DFT results

Task: estimate the MACE-MPA-0 (machine-learned potential) result for NiSbO<sub>2</sub> in No. 20 (uniaxially strained by +1% along [100]) (remark: doubtful: it relaxed to a cell whose proportions differ from the given one's by over 8%).
Answer: lowest zone-center optical phonon frequency (negative if imaginary) -108.4 cm^-1

Task: estimate the B3LYP+SOC result for chalcopyrite CdSiAs2 in I-42d.
Answer: volume 25 Å^3/atom

Q: What does PBEsol+D3 give for Zn<sub>2</sub>SeTe in No. 160?
A: The ΔE<sub>f</sub> is -0.5 eV per atom.

Task: estimate the PBEsol result for K<sub>4</sub>Ba<sub>4</sub>AsP<sub>3</sub> in No. 215.
Answer: birefringence (n<sub>e</sub> − n<sub>o</sub>) 0.000

Q: What does v2-sregTM give for Ca<sub>4</sub>AsSbO in No. 107?
A: The m<sub>e</sub>* is 0.27 m0.

Q: What does HSE06 give for BaTaP2 in R-3m?
A: The Debye temperature Θ<sub>D</sub> from the average sound velocity is 326.5 K.

Q: What does BEEF-vdW give for intermetallic LaAu<sub>2</sub>Sn<sub>2</sub> in No. 11?
A: The theoretical energy band gap is 0.0 eV.

Task: estimate the HSE06 result for InGa<sub>2</sub>Al<sub>2</sub>As<sub>5</sub> (indium gallium aluminum arsenide) in No. 119 (uniaxially strained by -3% along [110]).
Answer: mean transverse normal strain 0.998 %